First-principles data

HSE06-D3(BJ)//r²SCAN+rVV10 with a CCSD(T) cluster correction run on Si(001)-(2×1)-Cl surface with SB steps (rebonded), reaction Si2H6(g) + Cl* → SiH3* + SiH3Cl(g) (exchange with a surface group; the two bonds swap partners) at a surface Si atom that is rebonded to a step, 4.73 nm² cell (remark: not checked against measurements; includes a rearrangement after desorption) finished: overall energy barrier including desorption (largest rise from any state to a later one) = 2.48 eV
rev-vdW-DF2 run on inward diffusion of B at the Rh(111) surface, 1.8 B atoms/nm², from its most stable site on the surface to that up to 2.15 Å deep (remark: not checked against measurements) finished: overall barrier height excluding zero-point energy = 1.30 eV, zero-point energy correction to the barrier = -0.02 eV, pre-exponential factor at 300 °C = 7.1e+12 s⁻¹
rev-vdW-DF2 run on near-surface H migration away from the bulk at stepped Mo(321), 1.8 H atoms/nm², from its most stable site 2.15 to 4.3 Å deep to that up to 2.15 Å deep finished: overall barrier height excluding zero-point energy = 0.24 eV, zero-point energy correction to the barrier = -0.04 eV, pre-exponential factor at 300 °C = 1.1e+13 s⁻¹
RPBE//r²SCAN+rVV10 run on Ir(111) with 1.0 O per nm² on its terrace, etch step *IrO + *O → IrO2(g) (the Ir is an adatom, and takes O from the terrace), 1.02 nm² cell (remark: not checked against measurements; a higher saddle may lie on the way; the open-shell product is less sure) finished: overall barrier including desorption (largest rise from any state to a later one) = 3.04 eV
ωB97M-V//r²SCAN+rVV10 with a CCSD(T) cluster correction run on hydroxylated α-cristobalite SiO2(101) surface with a single-silanol density of 4.9 OH/nm², etch step (*O)3Si(CH3) + F(g) → (*O)3Si(CH2•) + HF(g) (F• taking H), 1.63 nm² cell (remark: this method missed its lab check on barriers; no saddle was found; semilocal DFT tends to lower or remove radicals' barriers) finished: overall barrier including desorption (largest rise from any state to a later one) = 0.51 eV
HSE06-D3(BJ)//r²SCAN+rVV10 run on bare monoclinic HfO2(-111), etch step *Hf + *OH + HF(g) → *Hf-F + H2O(g) (HF turning OH into H2O; once the site has reacted with 1 HF), 1.31 nm² cell (remark: not checked against measurements; no saddle was found; the barrier from the intact adsorbed state is unknown) finished: overall barrier including desorption (largest rise from any state to a later one) = 0.84 eV
rev-vdW-DF2 run on inward diffusion of H at the Ru(0001) surface, the most weakly bound atom of an adsorbed layer of 10.5 H atoms/nm² (6 per cell), with the others left on the surface, from its most stable site on the surface to that up to 2.15 Å deep (remark: not checked against measurements; metastable, as a structure with another adatom moved lies lower; the saddle leads to a state with another adatom moved) finished: overall barrier height excluding zero-point energy = 0.94 eV